First-principles data

crystal, space group, system, method, heat of solution of O on N's site [eV], heat of solution of O on N's site at saturation [eV], change of volume by one atom of O on N's site [Å³]
Tb4Zr2N5, P-3m1, dilute O solute, r²SCAN, -7.32, -0.39, -2.4
W3Ti2N5, #12, dilute O solute, r²SCAN, -3.22, 0.30, 0.2
YZrN2, R-3m, dilute O solute, r²SCAN, -6.35, 0.08, -1.4
SmCeN2, #141, dilute O solute, r²SCAN, -6.52, 0.08, -0.4
ScTiN2, R-3m, dilute O solute, r²SCAN, -5.04, 0.69, 0.5
Hf2ScN, #166, dilute O solute, r²SCAN, -7.58, -0.57, -2.3